According to DFT-LDA, tetragonal V2Ta3 (space group I4/mmm) has an electronic DOS in a window of about ±0.2 eV centered on the Fermi energy of 1.541 states/eV per atom.
At the GGA-PBEsol level, CaPtSiN (space group P4/nmm) shows a bulk elastic modulus of 134 GPa.